Computed values

Calculations on rutile-type manganous fluoride with DFT-LDA yield a highest Γ-point phonon frequency including LO-TO splitting of 490 cm^-1. With DFT (PBEsol), we obtain for calcium dihydroxide (P-3m1) a highest Γ-point phonon frequency including LO-TO splitting of 3676 cm^-1. Calculations on 2H-WSe2 (P63/mmc) with r²SCAN+D4 yield a highest Γ-point phonon frequency including LO-TO splitting of 310 cm^-1. With r2SCAN meta-GGA, we obtain for Sc3CrO6 (R-3) (remark: with HSE06's ε∞) a highest Γ-point phonon frequency including LO-TO splitting of 756 cm^-1. With MS2, we obtain for beryllium (P63/mmc) (remark: the same as without the splitting, since it has no polar mode) a highest Γ-point phonon frequency including LO-TO splitting of 690 cm^-1. With r²SCAN+D4, we obtain for ytterbium(III) phosphate (I41/amd) (remark: with HSE06's ε∞) a highest Γ-point phonon frequency including LO-TO splitting of 1218 cm^-1. With r²SCAN+D4, we obtain for perovskite potassium trifluorocobaltate(II) (Pm-3m) (remark: with PBEsol+U's ε∞) a highest Γ-point phonon frequency including LO-TO splitting of 523 cm^-1. Calculations on chalcopyrite ZnSnP2 (I-42d) with DFT (PBEsol) yield a highest Γ-point phonon frequency including LO-TO splitting of 351 cm^-1.